{"compound": "La2ZrO5", "space_group": "Pnma, orthorhombic", "method": "DFT-r2SCAN", "Vzz at the Zr nucleus [×10²¹ V/m²]": 6.50, "EFG asymmetry parameter η at the Zr site": 0.56, "magnitude of CQ(Zr) [MHz]": 27.7, "highest Zr NQR frequency [MHz]": 7.87}
{"compound": "Zr2Pt2Al", "space_group": "P4/mbm, tetragonal", "method": "DFT-r2SCAN", "Vzz at the Zr nucleus [×10²¹ V/m²]": 7.60, "EFG asymmetry parameter η at the Zr site": 0.32, "magnitude of CQ(Zr) [MHz]": 32.3, "highest Zr NQR frequency [MHz]": 9.51, "Vzz at the Al nucleus [×10²¹ V/m²]": 1.60, "EFG asymmetry parameter η at the Al site": 0.00}
{"compound": "CsLi2YI6", "space_group": "P1, triclinic", "method": "r²SCAN+rVV10", "Vzz at the Cs nucleus [×10²¹ V/m²]": 3.02, "EFG asymmetry parameter η at the Cs site": 0.30, "magnitude of CQ(Cs) [MHz]": 0.250, "highest Cs NQR frequency [MHz]": 0.053, "Vzz at the Y nucleus [×10²¹ V/m²]": -1.72, "EFG asymmetry parameter η at the Y site": 0.95}
{"compound": "CaPt2B2C", "space_group": "I4/mmm, tetragonal", "method": "DFT-r2SCAN", "Vzz at the Ca nucleus [×10²¹ V/m²]": 1.38, "EFG asymmetry parameter η at the Ca site": 0.00, "magnitude of CQ(Ca) [MHz]": 1.37, "highest Ca NQR frequency [MHz]": 0.293, "Vzz at the B nucleus [×10²¹ V/m²]": -1.99, "EFG asymmetry parameter η at the B site": 0.00}